| Formula | Case | Functional | Remark | Result |
|---|---|---|---|---|
| (101) surface of α-cristobalite SiO2 with 4.9 Q³ silanols/nm² | band of the Si-O stretch of OH bonded to Hf and Si (mixed with the motion of the slab's own bonds; one mode per cell) at the reacting site after the step O-HfCl3* + H2S → O-HfCl2(SH)* + HCl (earlier: HfCl4 binds at O-H and loses Cl as HCl), 1.6 nm² cell | r²SCAN+rVV10 | the product may have lower forms | d_avg of the bonds involved in the stretching mode 1.677 Å; axial component of the bond's Cartesian interatomic force constant 18.5 eV/Å²; band composition (share of the assigned motion) 68 % |
| Si(100)-(2×1), with one OH and one H on each dimer, and every OH on the same side of the row | band of the antisymmetric Mo-O stretch of O bonded to Mo (one mode per cell) at the reacting site after the step O-H* + MoO2Cl2 → O-MoO2Cl* + HCl, 1.2 nm² cell | PBEsol | the product may have lower forms | d_avg of the bonds involved in the stretching mode 1.693 Å |
| β-Si3N4(0001) covered with OH (6.0 nm⁻²) and NH (6.0 nm⁻²) | band of the antisymmetric Si-N stretch of NH bonded to two Si (one mode per cell), 1.5 nm² cell | r²SCAN+rVV10 | - | d_avg of the bonds involved in the stretching mode 1.718 Å; axial component of the bond's Cartesian interatomic force constant 19.4 eV/Å² |